First-principles data

Crystal  System  Functional  Remark  Result
clean NiSi(010) slab (Miller indices referred to the Pnma cell with b shortest)  F atom (bonded to Ta, and to Si of the surface) of intact adsorbed TaF5, areal coverage of 0.89 per square nanometer  RPBE ΔSCF on r2SCAN+rVV10 geometries  not checked against measurements; the thin slab distorts; the surface is metastable, as it has a lower form; partly dissociated, with a bond stretched by over 18%; at best metastable, as a reacted form is lower  ΔEB(F 1s) + Φ(adsorbate-free surface), relative to the average over 5 F bonded to Ta in gaseous TaF5 -2.36 eV
bare MgO(100)  F atom (in FN; bonded to N, and to Mg of the surface) of reacted NF3 (split into FN (on Mg and O) and 2 × F (on Mg)), coverage 0.71 per nm²  PBEsol ΔSCF on r2SCAN+rVV10 geometries  not checked against measurements; other products may be lower; less sure, as electrons probably drifted into a level that the hole pulls down  F 1s core-level shift (CLS) from the line of F bound to N in gas-phase NF3 -5.30 eV
hydroxylated (001) surface of monoclinic HfO2 with 7.6 bridging OH groups per nm²  F atom (bonded to Hf of the surface; accepting an H bond from O) of reacted XeF2 (split into Xe (with no bond to the surface) and 2 × F (on Hf)), areal coverage of 0.95 per square nanometer  r2SCAN ΔSCF on r2SCAN+rVV10 geometries  not checked against measurements; other products may be lower  F 1s core-level shift (CLS) from the line of F bound to Xe in gas-phase XeF2 -2.90 eV; F 1s CLS in the initial-state approximation, relative to F bonded to Xe in isolated XeF2 molecules -1.92 eV; final-state contribution to the F 1s core-level shift relative to F bonded to Xe in gas-phase XeF2 -0.98 eV
clean (101)-oriented anatase-type TiO2 surface  F atom (bonded to Xe) of intact adsorbed XeF2, areal coverage of 0.86 per square nanometer  r2SCAN ΔSCF on r2SCAN+rVV10 geometries  not checked against measurements; at best metastable, as a reacted form is lower; less sure, as electrons probably drifted into a level that the hole pulls down  F 1s core-level shift (CLS) from the line of F bound to Xe in gas-phase XeF2 -0.40 eV; final-state contribution to the F 1s core-level shift relative to F bonded to Xe in gas-phase XeF2 -1.65 eV
α-cristobalite SiO2(101) with 2.4 OSiMe3 and 2.4 OH per nm²  F atom (in F2Si; bonded to Si; one of 2 alike) of reacted SiF2 (turned into CH3F2Si (with CH3 from the slab, on Si)), coverage 0.61 per nm²  HSE06 ΔSCF on r2SCAN+rVV10 geometries  not checked against measurements; one of several forms of this termination; other products may be lower  F 1s core-level shift (CLS) from the line of F bound to Si in gas-phase SiF2 -1.84 eV
bare Si0.5Ge0.5(100), with buckled dimers (p(2×2))  F atom (bonded to Si of the surface; F-surface Si 1.62 Å) of reacted XeF2 (split into Xe (with no bond to the surface) and 2 × F (on Si)), coverage 0.82 per nm²  HSE06 ΔSCF on r2SCAN+rVV10 geometries  not checked against measurements; one random arrangement of the alloy; other products may be lower  F 1s core-level shift (CLS) from the line of F bound to Xe in gas-phase XeF2 -1.31 eV
amorphous InGaZnO4 with 6.9 OH per nm²  F atom (in ClF; bonded to Cl; accepting an H bond from O) of reacted ClF3 (split into ClF2O (with O from the slab, on In) and F (on In)), coverage 0.86 per nm²  r2SCAN ΔSCF on r2SCAN+rVV10 geometries  not checked against measurements; one small patch, and a learned potential made the glass; the surface is metastable, as it has a lower form; other products may be lower; less sure, as electrons probably drifted into a level that the hole pulls down  core-level F 1s binding-energy shift relative to F bonded to Cl in gaseous ClF3, a mean over 3 such atoms -3.87 eV; ΔEFS(F 1s) relative to the mean over 3 F atoms bonded to Cl in gaseous ClF3 -2.04 eV
Ru(0001), with a full layer of H in fcc hollows  F atom (bonded to Ru of the surface; F-surface Ru 2.10 Å) of reacted ClF3 (split into ClF2 (on Ru) and F (on Ru)), coverage 0.99 per nm²  r2SCAN ΔSCF on r2SCAN+rVV10 geometries  not checked against measurements; other products may be lower  ΔEB(F 1s) + Φ(adsorbate-free surface), relative to the average over 3 F bonded to Cl in gaseous ClF3 -5.67 eV; initial-state part of the F 1s shift (relative to F bonded to Cl in gaseous ClF3, a mean over 3 such atoms, after adding the adsorbate-free surface's work function) -2.26 eV; final-state (screening) part of the F 1s shift (relative to F bonded to Cl in gaseous ClF3, a mean over 3 such atoms, after adding the adsorbate-free surface's work function) -3.41 eV